Within PBEsol, elemental ruthenium in R-3m, No. 166 is found to have a density of states within about 0.2 eV of the Fermi level of 0.852 states/eV per atom and a mean Fermi velocity of 5.475 10⁵ m/s.
RuRh4Ni5 in P3m1, No. 156 ((0001) plane strained biaxially by +2.25%) was studied in PBEsol, where its density of states within about 0.2 eV of the Fermi level equals 1.704 states/eV per atom, its spin polarisation near the Fermi level equals -33.53 %, its largest spin moment on one atom equals 0.789 μB, its energy relative to the unstrained cell equals 16.30 meV/atom and its mean in-plane stress, positive in tension equals 9.035 GPa.